First-principles data

Q: What does PET-OMAD-S (machine-learned potential) give for InGa3Al3P7 (R3m, #160)?
A: The bulk modulus B is 78 GPa.

Q: What does DFT (PBEsol) give for Sn5PbS2Se4 (C2/m, #12)?
A: The bulk modulus B is 56 GPa.

Task: estimate the DFT (r2SCAN) result for ScMn2Si2 (I4/mmm, #139) (remark: doubtful).
Answer: bulk modulus B 130 GPa

Task: estimate the EAM (force field) result for TaW4Mo (Cmm2, #35).
Answer: bulk modulus B 281 GPa

Q: What does DFT (LDA) give for HfNb3CN3 (Pm-3m, #221)?
A: The bulk modulus B is 335 GPa.

Q: What does PET-OMAD-S (machine-learned potential) give for LaScGa2 (Fm-3m, #225)?
A: The bulk modulus B is 68 GPa.

Task: estimate the DFT (PBEsol) result for BaCaPCl (R3m, #160).
Answer: bulk modulus B 34 GPa

Q: What does DFT (PBEsol) give for Y2TiIn2 (Immm, #71)?
A: The bulk modulus B is 70 GPa.

Q: What does MACE-MPA-0 (machine-learned potential) give for BeInAlSe4 (I-4)?
A: The bulk modulus B is 42 GPa.

Task: estimate the PET-OMat-S (machine-learned potential) result for SrMg3Cd2 (P6/mmm, #191).
Answer: bulk modulus B 33 GPa

Q: What does PET-OMat-S (machine-learned potential) give for Ti2AuNiAl2 (P-6m2, #187)?
A: The bulk modulus B is 129 GPa.

Q: What does DFT (r2SCAN) give for cubic SnP?
A: The bulk modulus B is 81 GPa.

Task: estimate the SevenNet-0 (machine-learned potential) result for LaY4Cd (P4/mmm, #123).
Answer: bulk modulus B 39 GPa

Task: estimate the DFT (PBEsol) result for WRh2 (Immm, #71).
Answer: bulk modulus B 314 GPa

Q: What does PET-OMAD-S (machine-learned potential) give for Sr2TlInCl2Br4 (Pm, #6)?
A: The bulk modulus B is 15 GPa.

Q: What does hybrid DFT (HSE06) give for Sr2PtCuAs2 (P-6m2, #187)?
A: The bulk modulus B is 69 GPa.

Task: estimate the MACE-MPA-0 (machine-learned potential) result for YRh2GeAs (I4mm, #107).
Answer: bulk modulus B 124 GPa

Task: estimate the HSE06+D3(BJ) result for Nb2ZnCl6 (C2/m, #12).
Answer: bulk modulus B 41 GPa

Task: estimate the HSE12s result for CaRhSn (P4/nmm, #129).
Answer: bulk modulus B 66 GPa

Task: estimate the DFT (PBEsol) result for InAlTe3 (R32, #155).
Answer: bulk modulus B 53 GPa

Task: estimate the DFT (PBEsol) result for Be4CdSSe4 (Imm2, #44).
Answer: bulk modulus B 75 GPa

Q: What does HSEsol give for CaPb2WO6 (C2/m, #12)?
A: The bulk modulus B is 115 GPa.

Task: estimate the DFT (LDA) result for NaLiNb2S4 (P-3m1, #164).
Answer: bulk modulus B 91 GPa

Q: What does DFT (PBEsol) give for Ba2Ca2As2O (I4/mmm, #139)?
A: The bulk modulus B is 50 GPa.

Q: What does PET-OMAD-S (machine-learned potential) give for Cu2TlBSe4 (I-4, #82)?
A: The bulk modulus B is 70 GPa.

Q: What does PET-MAD-S 1.6 (machine-learned potential) give for MoNAs (C2/m, #12)?
A: The bulk modulus B is 101 GPa.

Q: What does PET-OMAD-S (machine-learned potential) give for V6TaMo (P4/mmm)?
A: The bulk modulus B is 174 GPa.

Q: What does DFT (PBEsol) give for LuHfGe4 (Pm) (remark: doubtful: it relaxed to a cell whose proportions differ from the given one's by over 8%)?
A: The bulk modulus B is 101 GPa.

Q: What does DFT (PBEsol) give for PdCuGa2 (P4/mmm, #123)?
A: The bulk modulus B is 139 GPa.

Q: What does DFT (PBEsol) give for K2HgBrCl3 (Cm, #8)?
A: The bulk modulus B is 17 GPa.

Q: What does MACE-MPA-0 (machine-learned potential) give for La2In2SiGe3 (P3m1)?
A: The bulk modulus B is 58 GPa.

Task: estimate the HSE12s result for PtCu2Al (F-43m, #216).
Answer: bulk modulus B 162 GPa